[r2SCAN+U] MnVO4 [C2/c, monoclinic]: formation energy = -2.2 eV/atom
[r²SCAN] Tl2W2O7 [P21/c]: formation energy = -2.0 eV/atom
[r2SCAN+rVV10] ordered Mg0.5Cd0.5Sb [P4_2/mmc, tetragonal]: formation energy = -0.1 eV/atom
[r²SCAN] AlBO3 [C2/m, monoclinic]: formation energy = -2.9 eV/atom
[r²SCAN] HfCrSn2 [Immm, orthorhombic]: formation energy = -0.1 eV/atom
[r2SCAN+rVV10] ScVAsSe2 [P2/c, monoclinic]: formation energy = -1.2 eV/atom
[r²SCAN] ZrRuO4 [P-1]: formation energy = -2.4 eV/atom
[r²SCAN] TiTa2AgZnSn2Ge [P4bm, tetragonal]: formation energy = -0.1 eV/atom
[r²SCAN] Ga2Si [Pmma, orthorhombic]: formation energy = 0.1 eV/atom
[r2SCAN+rVV10] YAgTa2Te6 [P-1, triclinic]: formation energy = -0.6 eV/atom
[r2SCAN+U] NiCl2 [Pbcn, orthorhombic]: formation energy = -1.0 eV/atom [experimental value: NiCl2 (R-3m): formation enthalpy -75.5 kcal/mol, or -1.09 eV/atom (298 K)]
[r²SCAN] Sr4S3 [P-3m1, trigonal]: formation energy = -2.0 eV/atom
[r²SCAN] Ca2TaWO6 [P2_1/c, monoclinic]: formation energy = -2.9 eV/atom
[r2SCAN+U] MnAlB3O7 [Cmme, orthorhombic]: formation energy = -2.7 eV/atom
[r2SCAN+U+rVV10] beta-CuGaO2: formation energy = -1.5 eV/atom
[HSE] defect chalcopyrite ZnGa2Se4: formation energy = -0.8 eV/atom
[r²SCAN] Ti2Co3CuGa2 [Pn-3m]: formation energy = -0.4 eV/atom
[r2SCANh] Na2UO4 [Pbam]: formation energy = -2.9 eV/atom [experimental value: formation enthalpy -1897.7 kJ/mol (α, 298 K, recommended average of five determinations, solution calorimetry)]
[PBE0] CaHf(BO3)2 [R3, rhombohedral]: formation energy = -3.1 eV/atom
[r²SCAN] SrCrTiO6 [P-1, triclinic]: formation energy = -2.8 eV/atom
[r²SCAN] quartz (SiO2) [P3_221, trigonal]: formation energy = -3.0 eV/atom [experimental value: formation enthalpy -910.7 kJ/mol (low quartz (α), 298 K)]
[r2SCAN+rVV10] PrZrCl7 [P42/mmc]: formation energy = -2.3 eV/atom
[HSE] CuFeO2 [Pmc2_1, orthorhombic]: formation energy = -1.2 eV/atom [experimental value: CuFeO2 (R-3m): formation enthalpy -512.9 kJ/mol (298 K)]
[r²SCAN] Ti2Ga2N [P-3m1, trigonal]: formation energy = -1.0 eV/atom
[r²SCAN] Sr3VO6 [Cmc2_1, orthorhombic]: formation energy = -2.9 eV/atom
[HSE] CuFeRh4O8 [F-43m, cubic]: formation energy = -1.0 eV/atom
[r2SCAN+rVV10] Ga2Ge3Bi5 [P1, triclinic]: formation energy = 0.1 eV/atom
[r2SCAN+rVV10] AuSe3 [P-1, triclinic]: formation energy = 0.0 eV/atom
[r2SCAN+U] Cu2Ni2O5 [P3m1, trigonal]: formation energy = -0.8 eV/atom
[r²SCAN] AlBN2 [Cmc2_1, orthorhombic]: formation energy = -1.4 eV/atom
[r2SCAN+rVV10] Sc2SnTe5 [I4/mmm]: formation energy = -0.7 eV/atom
[r²SCAN] β-tin Ge [I4_1/amd, tetragonal]: formation energy = 0.4 eV/atom